Simulation summary

Crystal, Space group, Functional, DOS within ~0.2 eV of EF [states/eV per atom]
tetragonal Al5 Co2 Ru3, "P4/mmm, no. 123", HSE06, 0.347